Simulation summary

Compound	Symmetry	System	Functional	Remark	Result
cubic Cu	Fm-3m	(100) cleavage with Ru replacing Cu atoms at the fracture plane, 3.92 Ru per nm² or 1 per 4 primitive cells of the plane, neutral cell, cut between atomic planes 1.79 Å apart	r2SCAN+rVV10 on r2SCAN geometries	the same calculation in r2SCAN missed its lab check	change in the relaxed work of separation per Ru atom (its segregation energy from the crystal to the new surface, negative if it embrittles) 0.51 eV; relative change in the relaxed work of separation (from the pure crystal's) 7.9 %
reaction Ni(tmeda)(CH3)Cl* → Ni(tmeda)Cl* + CH3* on Ni(111)	-	tmeda: tetramethylethylenediamine	rev-vdW-DF2	this method puts whole depositions too far uphill	reaction energy (each species adsorbed separately) -0.91 eV